First-principles data

- gas-phase dissociative electron attachment e⁻ + Ir(iPr-amd)(CO)2 → Ir(iPr-amd)(CO)⁻ + CO, iPr-amd: N,N'-diisopropylacetamidinato: ωB97M-V//ωB97X-D3(BJ) (remark: not checked against measurements) thermodynamic threshold (T = 0 K) 1.54 eV
- 4H-silicon carbide (P6_3mc, No. 186), Ru in an interstitial position, most stable geometry for each charge state: HSE06 (remark: not checked against measurements) defect level E(+1/-1) − Ev, hydrostatic strain with ΔV/V₀ = -1.5% 2.272 eV, defect level E(+1/-1) − Ev, hydrostatic strain with ΔV/V₀ = +1.5% 2.160 eV, thermodynamic transition level ε(+1/-1) relative to the valence band maximum under -2% biaxial strain in the (001) plane 2.213 eV, thermodynamic transition level ε(+1/-1) relative to the valence band maximum under +2% biaxial strain in the (001) plane 2.018 eV, thermodynamic transition level (+1/-1) relative to the valence band maximum, uniaxial stress along [100] giving -1% strain, energetically preferred orientation 2.162 eV, thermodynamic transition level (+1/-1) relative to the valence band maximum, uniaxial stress along [100] giving +1% strain, energetically preferred orientation 2.153 eV
- atomic O adsorbed on TiN(111), with a full layer of F in the places of the next N, θ = 1.08 nm⁻²: r²SCAN+rVV10 (remark: an idealized termination; a bond of the surface opens) net atoms-in-molecules (Bader) charge on the adsorbate -1.22 e, work function change upon adsorption 0.63 eV, absolute Hirshfeld spin moment of the adsorbate 0.00 Bohr magnetons
- monoclinic (P21/c) ZrO2 with La on 12.5% of cation sites and F on 6.25% of anion sites, fully relaxed Zr28La4O60F4 supercell, one special quasi-random structure: r²SCAN+rVV10 mean static k value at fixed strain 20.8, lowest principal clamped static permittivity ε^S 18.6, median principal value of the static relative permittivity tensor, constant strain 20.5, maximum principal static dielectric constant, strain-clamped 23.2
- polar orthorhombic (Pca21) ZrO2 with Y on 6.25% of the cation sites, Si on 3.12% of the cation sites and compensating vacancies on 1.56% of the O sites, stress-free, one quasi-random Zr29Y2SiO63 cell, uniform polarization reversal with oxygen crossing the cation planes, through Pbcm: HSE06 on r²SCAN+rVV10 geometries (remark: not checked against measurements) switching barrier Eb 155.4 meV per formula unit
- wurtzite GaN alloyed with Sc at 41.7% of the cation sites, ε = -2% (biaxial), (0001) film, Ga28Sc20N48 SQS supercell, collective wurtzite-to-wurtzite inversion via the layered-hexagonal geometry: PBEsol (remark: the same calculation in r2SCAN+rVV10 missed its lab check; real films switch at far lower fields) intrinsic coercive field from the maximum slope of the switching path, forward 27.3 MV/cm, intrinsic coercive field from max. dE/dP along the path, backward switching 27.0 MV/cm
- CNH adsorbed on Al-terminated γ-TiAl(110): RPBE//rev-vdW-DF2 (remark: the same calculation in rev-vdW-DF2 missed its lab check) energy of formation from CH4(g), NH3(g) and H2(g) 1.95 eV
- dissociative electron ionisation of an isolated Si2H5 molecule into SiH3SiH⁺, atomic hydrogen and 2 outgoing electrons: r²SCAN-D4//ωB97X-D3(BJ) (remark: not checked against measurements) thermodynamic threshold (T = 0 K) 11.38 eV
- amorphous InGaZnO_x (In/Ga/Zn molar ratio 2/1/1), O atom (bonded to 4 In; 2.78 Å from the defect) at an O vacancy (charge 0; the missing O was bonded to 4 In; nearest metals In at 1.9 Å, In at 2.2 Å, In at 2.6 Å, In at 2.7 Å and Zn at 3.2 Å): HSE06 on r²SCAN geometries (remark: such values missed their lab check; a learned potential made the glass) ¹⁷O quadrupolar coupling constant C_Q -2.02 MHz
- gas-phase dissociative ionization e⁻ + InMeBr2 → InBr2⁺ + CH3 + 2 e⁻: r²SCAN-D4//ωB97X-D3(BJ) (remark: not checked against measurements) thermodynamic threshold (T = 0 K) 10.25 eV
- the gas-phase silylation BCl3 + Si2Cl6 → BCl2SiCl3 + SiCl4: transition-state theory with Eckart tunneling on CCSD(T)//ωB97X-D3(BJ) (remark: not checked against measurements) log10(k∞/cm³ molecule⁻¹ s⁻¹) at 100 °C -51.9, log10(k∞/cm³ molecule⁻¹ s⁻¹) at 200 °C -44.2, log10(k∞/cm³ molecule⁻¹ s⁻¹) at 300 °C -39.1, log10(k∞/cm³ molecule⁻¹ s⁻¹) at 400 °C -35.5
- α-cristobalite SiO2(101) with a single-silanol density of 4.9 nm⁻², band of the O-H stretch of hydrogen-bonded OH bonded to Si (the lower in wavenumber of 2 such; one mode per cell) at the reacting site after the step O-H* + Hf(OMe)4 → O-Hf(OMe)3* + MeOH, 1.6 nm² supercell: PBEsol (remark: not checked against measurements; the product may have lower forms) IIR per cell (E ⊥ surface) 230 km/mol
- SiH4(ads) on clean Ni(111), coverage 1.20 per nm², reacted: split into SiH3 (on Ni) and H (on Ni), 1 Si-H bond opened: r²SCAN+rVV10 q_Bader(adsorbate), summed over its original atoms -0.03 e, work function change upon adsorption -0.36 eV, absolute Hirshfeld spin moment of the adsorbate 0.02 Bohr magnetons
- the gas-phase reaction Cu(hfac)2(NH3) → Cu(hfac)2 + NH3, hfac: hexafluoroacetylacetonato: a collision-limit estimate on r²SCAN-D4//PBE0-D3(BJ) (remark: not checked against measurements) log10(k∞,max/s⁻¹) at 200 °C 10.1, log10(k∞,max/s⁻¹) at 300 °C 11.1, log10(k∞,max/s⁻¹) at 400 °C 11.9
- CuAu-type InGaAs2, defect pair of H in an interstitial position and a Ga vacancy, In and Ga in alternate (001) planes (the real alloy is mostly random), charge -2, atom: Ga with 4 As at 2.42 to 2.52 Å, 4.1 Å from the defect: r²SCAN ΔSCF (remark: such values missed their lab check, which had only other elements; one k-point can split like atoms by about 0.3 eV) Ga 2p core-level shift relative to the perfect crystal -0.60 eV, initial-state contribution to the Ga 2p core-level shift relative to the perfect crystal -0.59 eV, final-state contribution to the Ga 2p core-level shift relative to the perfect crystal -0.01 eV
- bare Mo(110) slab, reaction [C5H7O2]* + Mo(MeCp)(CO)2(NO) → [C5H7O2]Mo(MeCp)(CO)(NO)* + CO (Mo(MeCp)(CO)2(NO) = dicarbonyl(methylcyclopentadienyl)(nitrosyl)molybdenum) at a full inhibitor layer of acetylacetone (enol) (bound by Hacac → C5H7O2* + ½ H2; 3.3 per nm²), at a gas pressure of 10 Pa, in a 1.54 nm² simulation cell: transition-state theory on rev-vdW-DF2//r²SCAN+rVV10 (remark: not checked against measurements; an unconfirmed saddle; with estimated vibrations) log10 of the net rate per site in s⁻¹ at 150 °C, ignoring competing reactions -28.9, log10 of the net rate per site in s⁻¹ at 250 °C, ignoring competing reactions -24.2, log10 of the net rate per site in s⁻¹ at 350 °C, ignoring competing reactions -21.0
- Σ29 (423)[11-2] symmetric tilt grain boundary in CsCl-type RhAl: LAK + Landauer transport (remark: the same calculation in r2SCAN missed its lab check on pure metals' clean boundaries) resistance-area product 3.09 fΩ m², average electron reflection coefficient 55.8 %, Landauer conductance per unit area 0.1805 ×10¹⁵ S/m²
- product complex of the gas-phase protolysis Rh(C2H4)2(acac) + CH3OH → Rh(C2H4)2(CH3O) + Hacac, singlet; Hacac: acetylacetone (enol), acac: acetylacetonate: PBE0-D3(BJ)//ωB97X-D3(BJ) (remark: not checked against measurements) enthalpy minus the summed enthalpies of the isolated reactants, all at 298 K 55.0 kJ mol⁻¹
- bare Cu(100), ordered monolayer of the carboxylic acid C5H10O2 (R-COOH → RCOO* + ½ H2, R = butyl), 4.51 molecules per nm², 2 per cell: BEEF-vdW on rev-vdW-DF2 geometries (remark: not checked against measurements) ΔE_rxn per molecule (vs uncoated surface + gas, negative if favourable) -0.85 eV, φ (uncoated substrate) 4.73 eV
- InGaZnO4 in the amorphous phase, O atom (bonded to 2 In, 1 Ga and 1 Zn; to 2 In and 1 Ga without the defect; 2.85 Å from the defect) at interstitial H (charge -1; as a hydroxyl; nearest metals In at 2.4 Å, Zn at 2.5 Å, Ga at 2.6 Å, Zn at 2.9 Å and In at 3.0 Å): LAK on r²SCAN geometries (remark: such values missed their lab check; a learned potential made the glass; the structure isn't a minimum in HSE06; it may ionize in a larger cell; metals trap two of the electrons, and in HSE06 such forms are almost never as stable as charge +1) ¹⁷O quadrupolar coupling constant C_Q 3.78 MHz
- gaseous GaCl2(CO), name: carbonyldichlorogallium: ωB97M-V//ωB97X-D3(BJ) (remark: not checked against measurements) adiabatic ionization energy 7.49 eV
- amorphous In-Ga-Zn oxide (In:Ga:Zn = 5:1:6), Zn atom (bonded to 4 O; 3.81 Å from the defect) at interstitial H (charge -1; as H on metal; nearest metals Zn at 1.7 Å, Zn at 1.8 Å, In at 2.6 Å, In at 2.9 Å and Ga at 3.0 Å): r2SCAN (remark: not checked against measurements; a learned potential made the glass; usually not the lowest form at this charge; without the cell's charged background, about 0.2 eV higher per unit of positive charge; with the core hole its sign may differ) initial-state zinc 1s core-electron binding energy minus its mean value in the film without defects 0.18 eV, defect-induced initial-state shift in the Zn 1s binding energy of the same atom -0.18 eV
- single oxygen vacancy near the interface between (100)-oriented orthorhombic Hf0.5Zr0.5O2 and the amorphous SiO2 beneath it, site bonded to 1 Hf and 2 Zr, 5.9 Å on the orthorhombic Hf0.5Zr0.5O2 side of interface 1: HSE06 (remark: one site in one model; shallow levels aren't counted) lowest-energy charge state with the Fermi level at the valence-band maximum of orthorhombic Hf0.5Zr0.5O2 2 e, stable charge state with the Fermi level at the CBM of orthorhombic Hf0.5Zr0.5O2 -2 e
- the aqueous cleavage of the Si-O bond of Si(OSiH3)F2-OSiH3 (a cluster model of SiO2) by HF, 3 further explicit waters, etchant at 1 mol/L, associative path: PBE0-D3(BJ)/SMD//B3LYP-D4 (remark: this method missed its lab check) Gibbs free energy of activation ΔG‡ at 25 °C for the greatest climb from the reactants or any previously reached minimum 50.4 kJ mol⁻¹, common logarithm of the transition-state theory (TST) rate per bond per second in 1 molar etchant at 25 °C 4.0